crystal & space group & functional & maximum thickness-shear electromechanical coupling coefficient k² [%] & largest thin-film piezoelectric coefficient e31,f [C/m2] & maximum thin-film energy harvesting figure of merit [GPa] \\
\hline
Sm3NiAlS7 & P63, hexagonal & r²SCAN and HSE06 & 5.2 & 0.56 & 2.2 \\